Simulation summary

amorphous InGaO_x (In/Ga = 1/5), O atom (bonded to 3 In; 3.71 Å from the defect) at interstitial H (charge -1; as H on metal; nearest metals Ga at 1.6 Å, Ga at 2.3 Å, Ga at 2.4 Å, Ga at 2.9 Å and In at 3.2 Å) by r2SCAN meta-GGA (remark: not checked against measurements; a learned potential made the glass; usually not the lowest form at this charge; without the cell's charged background, about 0.2 eV higher per unit of positive charge; with the core hole its sign may differ) → initial-state O 1s core-level binding energy shift relative to the O average in the defect-free film -0.54 eV, initial-state oxygen 1s core-electron binding energy minus that of the same atom without the defect 0.02 eV
amorphous-phase In<sub>2</sub>O<sub>3</sub>, O atom (bonded to 3 In; 2.90 Å from the defect) at interstitial H (charge -1; as H on metal; nearest metals In at 1.9 Å, In at 2.0 Å, In at 2.8 Å, In at 3.0 Å and In at 3.3 Å) by r2SCAN meta-GGA (remark: not checked against measurements; a learned potential made the glass; usually not the lowest form at this charge; without the cell's charged background, about 0.2 eV higher per unit of positive charge; with the core hole its sign may differ) → initial-state O 1s core-level binding energy shift relative to the O average in the defect-free film -0.06 eV, initial-state oxygen 1s core-electron binding energy minus that of the same atom without the defect -0.18 eV
amorphous GaZnO_x (Ga/Zn = 5/1), O atom (bonded to 3 Ga; 3.56 Å from the defect) at interstitial H (charge +1; as a hydroxyl; nearest metals Ga at 2.5 Å, Ga at 2.5 Å, Ga at 2.8 Å, Zn at 3.1 Å and Zn at 3.3 Å) by r2SCAN meta-GGA (remark: not checked against measurements; a learned potential made the glass; without the cell's charged background, about 0.2 eV higher per unit of positive charge; with the core hole its sign may differ) → initial-state O 1s core-level binding energy shift relative to the O average in the defect-free film 0.28 eV, initial-state oxygen 1s core-electron binding energy minus that of the same atom without the defect 0.16 eV
amorphous GaZnO_x (Ga/Zn = 1/1), O atom (bonded to 2 Ga and 1 Zn; 2.78 Å from the defect) at an O vacancy holding one H (charge +1; as H on metal; the missing O was bonded to 2 Ga and 1 Zn; nearest metals Ga at 1.8 Å, Ga at 1.9 Å, Zn at 2.6 Å, Zn at 2.9 Å and Ga at 3.3 Å) by r2SCAN meta-GGA (remark: not checked against measurements; a learned potential made the glass; without the cell's charged background, about 0.2 eV higher per unit of positive charge; with the core hole its sign may differ) → initial-state O 1s core-level binding energy shift relative to the O average in the defect-free film 0.17 eV, initial-state oxygen 1s core-electron binding energy minus that of the same atom without the defect -0.06 eV
amorphous-phase InGaZnO<sub>4</sub>, O atom (bonded to 3 In; 2.41 Å from the defect) at interstitial H (charge +1; as a hydroxyl; nearest metals In at 2.5 Å, Zn at 2.5 Å, Zn at 2.5 Å, Ga at 2.8 Å and Zn at 3.1 Å) by r2SCAN meta-GGA (remark: not checked against measurements; a learned potential made the glass; without the cell's charged background, about 0.2 eV higher per unit of positive charge; with the core hole its sign may differ) → initial-state O 1s core-level binding energy shift relative to the O average in the defect-free film -0.48 eV, initial-state oxygen 1s core-electron binding energy minus that of the same atom without the defect 0.23 eV
amorphous In-Ga-Zn oxide (In:Ga:Zn = 1:2:1), O atom (bonded to 1 In, 1 Ga and 1 Zn; 2.20 Å from the defect) at interstitial H (charge +1; as a hydroxyl; nearest metals Ga at 2.5 Å, Ga at 2.5 Å, Zn at 2.9 Å, In at 3.0 Å and In at 4.0 Å) by r2SCAN meta-GGA (remark: not checked against measurements; a learned potential made the glass; includes a lasting rearrangement of the glass; without the cell's charged background, about 0.2 eV higher per unit of positive charge; with the core hole its sign may differ) → initial-state O 1s core-level binding energy shift relative to the O average in the defect-free film 0.23 eV, initial-state oxygen 1s core-electron binding energy minus that of the same atom without the defect 0.29 eV
a-In–Ga–Zn–O with cation ratio In:Ga:Zn = 1:3:6, O atom (bonded to 2 Ga and 1 Zn; 3.71 Å from the defect) at interstitial H (charge +1; as a hydroxyl; nearest metals Ga at 2.4 Å, Zn at 2.6 Å, Zn at 2.6 Å, Ga at 2.8 Å and Zn at 3.1 Å) by r2SCAN meta-GGA (remark: not checked against measurements; a learned potential made the glass; without the cell's charged background, about 0.2 eV higher per unit of positive charge; with the core hole its sign may differ) → initial-state O 1s core-level binding energy shift relative to the O average in the defect-free film 0.66 eV, initial-state oxygen 1s core-electron binding energy minus that of the same atom without the defect 0.12 eV
a-In–Ga–Zn–O with cation ratio In:Ga:Zn = 4:1:1, O atom (bonded to 3 In and 1 Zn; 3.66 Å from the defect) at an O vacancy (charge 0; the missing O was bonded to 4 In; nearest metals In at 1.8 Å, In at 2.1 Å, In at 2.2 Å, In at 2.8 Å and In at 3.5 Å) by r2SCAN meta-GGA (remark: not checked against measurements; a learned potential made the glass; includes a lasting rearrangement of the glass; with the core hole its sign may differ) → initial-state O 1s core-level binding energy shift relative to the O average in the defect-free film -0.28 eV, initial-state oxygen 1s core-electron binding energy minus that of the same atom without the defect -0.20 eV
amorphous InGaO_x (In/Ga = 2/1), O atom (bonded to 3 In; 3.52 Å from the defect) at interstitial H (charge -1; as H on metal; nearest metals In at 1.9 Å, In at 1.9 Å, Ga at 2.3 Å, In at 3.2 Å and Ga at 3.3 Å) by r2SCAN meta-GGA (remark: not checked against measurements; a learned potential made the glass; usually not the lowest form at this charge; without the cell's charged background, about 0.2 eV higher per unit of positive charge; with the core hole its sign may differ) → initial-state O 1s core-level binding energy shift relative to the O average in the defect-free film -0.63 eV, initial-state oxygen 1s core-electron binding energy minus that of the same atom without the defect 0.00 eV
amorphous InZnO_x (In/Zn = 1/2), O atom (bonded to 4 Zn; 3.11 Å from the defect) at interstitial H (charge -1; as H on metal; nearest metals Zn at 1.8 Å, In at 2.0 Å, Zn at 2.8 Å, Zn at 3.0 Å and In at 3.0 Å) by r2SCAN meta-GGA (remark: not checked against measurements; a learned potential made the glass; usually not the lowest form at this charge; without the cell's charged background, about 0.2 eV higher per unit of positive charge; with the core hole its sign may differ) → initial-state O 1s core-level binding energy shift relative to the O average in the defect-free film -0.20 eV, initial-state oxygen 1s core-electron binding energy minus that of the same atom without the defect -0.02 eV
amorphous GaZnO_x (Ga/Zn = 2/1), O atom (bonded to 1 Ga and 2 Zn; 3.15 Å from the defect) at an O vacancy (charge +2; the missing O was bonded to 2 Ga and 1 Zn; nearest metals Zn at 2.6 Å, Zn at 3.0 Å, Ga at 3.1 Å, Ga at 3.2 Å and Ga at 3.6 Å) by r2SCAN meta-GGA (remark: not checked against measurements; a learned potential made the glass; without the cell's charged background, about 0.2 eV higher per unit of positive charge; with the core hole its sign may differ) → initial-state O 1s core-level binding energy shift relative to the O average in the defect-free film -0.18 eV, initial-state oxygen 1s core-electron binding energy minus that of the same atom without the defect 0.25 eV
amorphous In-Ga-Zn oxide (In:Ga:Zn = 1:4:1), O atom (bonded to 1 In and 2 Ga; 2.75 Å from the defect) at an O vacancy holding one H (charge +1; as H on metal; the missing O was bonded to 3 Ga; nearest metals Ga at 1.8 Å, Ga at 2.0 Å, Ga at 2.5 Å, Ga at 3.4 Å and In at 3.6 Å) by r2SCAN meta-GGA (remark: not checked against measurements; a learned potential made the glass; without the cell's charged background, about 0.2 eV higher per unit of positive charge; with the core hole its sign may differ) → initial-state O 1s core-level binding energy shift relative to the O average in the defect-free film 0.35 eV, initial-state oxygen 1s core-electron binding energy minus that of the same atom without the defect 0.14 eV